Simulation summary

Crystal, Space group, System, Theory, Remark, Result
C15 Au2Bi, -, r2SCAN-relaxed structure, HSE06 + Boltzmann transport with a constant relaxation time, the same calculation in r2SCAN missed its lab check on Hall coefficients for a constant mean free path, "normal Hall coefficient at 295 K (low field, negative for n-type conduction) 0.094 ×10⁻¹⁰ m³/C"
Zr6PtSb2, No. 189, r2SCAN-relaxed structure, HSE06 + Boltzmann transport with a constant relaxation time, the same calculation in r2SCAN missed its lab check on Hall coefficients for a constant mean free path; so anisotropic that a polycrystal's value can lie far from the mean, ordinary Hall coefficient for B ∥ a and ωcτ ≪ 1 at 295 K (RH < 0 for electrons) -0.719 ×10⁻¹⁰ m³/C; ordinary Hall resistivity per unit field ρH/B at 295 K for weak B along c (negative for electron-like conduction) 27.8 ×10⁻¹⁰ m³/C; direction-averaged ordinary low-field Hall coefficient RH at 295 K (negative for electrons) 8.78 ×10⁻¹⁰ m³/C
Sc4Ru7Ge6, No. 229, r2SCAN-relaxed structure, LAK + Boltzmann transport with a constant relaxation time, the same calculation in r2SCAN missed its lab check on Hall coefficients for a constant mean free path; the mean Hall coefficient's sign depends on the scattering that is assumed, "normal Hall coefficient at 295 K (low field, negative for n-type conduction) -7.40 ×10⁻¹⁰ m³/C"
Ta3Al2C, No. 213, r2SCAN-relaxed structure, PBEsol + Boltzmann transport with a constant mean free path, the same calculation in r2SCAN missed its lab check, "normal Hall coefficient at 295 K (low field, negative for n-type conduction) -14.8 ×10⁻¹⁰ m³/C"
Heusler ScNi2Sn, Fm-3m, -, PBEsol + Boltzmann transport with electron-phonon scattering, the same calculation in r2SCAN missed its lab check on Hall coefficients for a constant mean free path, "normal Hall coefficient at 295 K (low field, negative for n-type conduction) 4.49 ×10⁻¹⁰ m³/C; phonon-limited Hall mobility μH at 295 K 11 cm²/Vs"
Ni3Te2, P21/m, "r2SCAN structure, axes b < a < c", r²SCAN + spin-orbit coupling + Boltzmann transport with a constant mean free path, the same calculation in r2SCAN missed its lab check; a component's sign depends on the scattering that is assumed, direction-averaged ordinary low-field Hall coefficient RH at 295 K (negative for electrons) 1.12 ×10⁻¹⁰ m³/C
C49 TiSi2, Cmcm, "r2SCAN structure, axes a < c < b", LAK + Boltzmann transport with a constant relaxation time, the same calculation in r2SCAN missed its lab check on Hall coefficients for a constant mean free path; a component's sign depends on the scattering that is assumed; so anisotropic that a polycrystal's value can lie far from the mean, ordinary Hall coefficient for B ∥ a and ωcτ ≪ 1 at 295 K (RH < 0 for electrons) -13.5 ×10⁻¹⁰ m³/C; ordinary Hall coefficient R0 at 295 K in a weak field parallel to b (negative for electron-like carriers) -1.22 ×10⁻¹⁰ m³/C; ordinary Hall resistivity per unit field ρH/B at 295 K for weak B along c (negative for electron-like conduction) -4.10 ×10⁻¹⁰ m³/C; direction-averaged ordinary low-field Hall coefficient RH at 295 K (negative for electrons) -6.29 ×10⁻¹⁰ m³/C
V5SiB2, No. 140, r2SCAN-relaxed structure, r²SCAN + Boltzmann transport with a constant relaxation time, this method missed its lab check on Hall coefficients for a constant mean free path, ordinary Hall coefficient for B ∥ a and ωcτ ≪ 1 at 295 K (RH < 0 for electrons) 4.19 ×10⁻¹⁰ m³/C; ordinary Hall resistivity per unit field ρH/B at 295 K for weak B along c (negative for electron-like conduction) 7.84 ×10⁻¹⁰ m³/C; direction-averaged ordinary low-field Hall coefficient RH at 295 K (negative for electrons) 5.41 ×10⁻¹⁰ m³/C
L10 PtZn, -, r2SCAN-relaxed structure, r²SCAN + spin-orbit coupling + Boltzmann transport with a constant relaxation time, the same calculation in r2SCAN missed its lab check on Hall coefficients for a constant mean free path, ordinary Hall coefficient for B ∥ a and ωcτ ≪ 1 at 295 K (RH < 0 for electrons) -0.223 ×10⁻¹⁰ m³/C; ordinary Hall resistivity per unit field ρH/B at 295 K for weak B along c (negative for electron-like conduction) 1.79 ×10⁻¹⁰ m³/C; direction-averaged ordinary low-field Hall coefficient RH at 295 K (negative for electrons) 0.448 ×10⁻¹⁰ m³/C
monoclinic WP2, -, "r²SCAN geometry, b < c < a setting", PBEsol + Boltzmann transport with a constant relaxation time, the same calculation in r2SCAN missed its lab check on Hall coefficients for a constant mean free path; a component's sign depends on the scattering that is assumed; so anisotropic that a polycrystal's value can lie far from the mean, direction-averaged ordinary low-field Hall coefficient RH at 295 K (negative for electrons) -6.13 ×10⁻¹⁰ m³/C
La3MgBi5, No. 193, r2SCAN-relaxed structure, r²SCAN + spin-orbit coupling + Boltzmann transport with a constant mean free path, "the same calculation in r2SCAN missed its lab check; without dispersion, so weakly bound layers or chains may lie too far apart; a component's sign depends on the scattering that is assumed", ordinary Hall coefficient for B ∥ a and ωcτ ≪ 1 at 295 K (RH < 0 for electrons) -2.01 ×10⁻¹⁰ m³/C; ordinary Hall resistivity per unit field ρH/B at 295 K for weak B along c (negative for electron-like conduction) 7.26 ×10⁻¹⁰ m³/C; direction-averaged ordinary low-field Hall coefficient RH at 295 K (negative for electrons) 1.08 ×10⁻¹⁰ m³/C
Li2BaMg2Si2, No. 166, r2SCAN-relaxed structure, r²SCAN + spin-orbit coupling + Boltzmann transport with a constant relaxation time, "the same calculation in r2SCAN missed its lab check on Hall coefficients for a constant mean free path; its Fermi surface is small, so slight doping could change this greatly; it has a gap, or nearly one, in some functional, so may be no metal", ordinary Hall coefficient for B ∥ a and ωcτ ≪ 1 at 295 K (RH < 0 for electrons) -147 ×10⁻¹⁰ m³/C; ordinary Hall resistivity per unit field ρH/B at 295 K for weak B along c (negative for electron-like conduction) 81.9 ×10⁻¹⁰ m³/C; direction-averaged ordinary low-field Hall coefficient RH at 295 K (negative for electrons) -71.0 ×10⁻¹⁰ m³/C